DFT results

Crystal & Space group & Case & Theory & Remark & net spin moment [Bohr magnetons per atom] \\
\hline
alpha-sodium ferrite(11-20) slab & R-3m, No. 166 & 7.6 Å thick film & r2SCAN & not the ground state & 1.1 \\